LDA predicts that Mg5ZnTe6 (space group P-31m) has an E_mix (ref. MgTe and ZnTe, both P63/mmc) of 16.65 meV per atom.